Ti$_{6}$RhNi$_{5}$(100) (C2/m, no. 12), thickness t = 12.7 Å | DFT-PBEsol | mean NN distance: 2.476 angstrom | separation of the film's two opposite outermost atomic planes: 10.78 angstrom | shortest interatomic distance: 2.413 angstrom
CdSnO3 (Pnma), Ta substituting for Sn, 12.5% Ta | DFT-r2SCAN | a: 5.616 angstrom | lattice parameter b: 7.924 angstrom | cell parameter along the c axis: 5.493 angstrom | average distance from the impurity site to the 6 nearest atoms: 2.002 angstrom | relative variation of the volume per atom: 0.849 %
LaRh$_{2}$Cu$_{4}$ (I4/mmm, no. 139), substitutional Zr on the La site, 1 in every 4 substituted | r2SCAN+D3(BJ)+SOC | D(E) averaged from about 0.4 eV below to about 0.4 eV above E$_{F}$: 0.725 states/eV per atom
Sc$_{2}$Pd$_{2}$Ge (C2/c, no. 15), substitutional Au on the Pd site, 1 in every 12 substituted | r2SCAN+SOC (remark: doubtful: it includes the strain energy of another functional's geometry) | substitutional energy: 0.24 eV
AuCu8 (I4/mmm) | PET-OMAD-S (machine-learned potential) | lowest zone-center optical phonon frequency (negative if imaginary): 106.4 1/cm
V$_{3}$Ru$_{4}$Zn(11-20) (R-3m, no. 166), thickness t = 8.4 Å | DFT-r2SCAN | D(E) averaged from about 0.2 eV below to about 0.2 eV above E$_{F}$: 0.695 states/eV per atom
MnNi2, (001) film, about 11 Å thick ({100} on the underlying cubic axes) | DFT-PBEsol | D(E) averaged from about 0.2 eV below to about 0.2 eV above E$_{F}$: 1.028 states/eV per atom | spin polarization around the Fermi energy: 35.10 % | highest spin moment of any atom: 3.668 μB
AuGaS2 (Cc), (010) surface, 4.2 Å film | DFT-PBEsol | calculated energy band gap: 1.43 eV
YMoO3 (Pnma) | DFT-r2SCAN (remark: not the ground state) | calculated energy band gap: 0.62 eV
CsRbOsO4 (I-4), Ba substituting for Rb, 1 in 4 | DFT (LDA) | total magnetization of the cell: 0.930 μB | highest spin moment of any atom: 0.128 μB
SnGe$_{2}$SiSe$_{8}$ (P-4, no. 81), neutral Sn self-interstitial, 48-atom simulation cell, with respect to the elemental phases | PET-OMat-S (machine-learned potential) | formation energy E$_{f}$: 0.22 eV
In$_{5}$Al$_{2}$Sb$_{7}$ (Cm, no. 8), substitutional Ga on the In site (site 1 of 5), 1 in every 15 substituted | DFT-r2SCAN | substitutional energy: 0.04 eV
UGa$_{3}$ (Pm-3m, no. 221), substitutional Cd on the Ga site, 1 in every 24 substituted | PET-OMat-S (machine-learned potential) | substitutional energy: 0.95 eV
Ti$_{7}$Al (Fm-3m, no. 225) | optB88-vdW | D(E) averaged from about 0.4 eV below to about 0.4 eV above E$_{F}$: 1.529 states/eV per atom
HfZrPd$_{2}$Cu$_{2}$Al$_{2}$ (P-4m2, no. 115), substitutional Si on the Al site (site 1 of 2), 1 in every 8 substituted | PET-MAD-S 1.6 (machine-learned potential) | substitutional energy: 0.51 eV
ScPdCuNi$_{3}$ (R3m, no. 160) | PET-OMat-S (machine-learned potential) | E$_{form}$: -0.37 eV per atom